When the (100) surface plane of monoclinic SrCa$_{2}$Cu$_{9}$ (C2/m) (d$_{slab}$ = 4.2 Å) is calculated with HISS, the theoretical bandgap energy is 0.0 eV.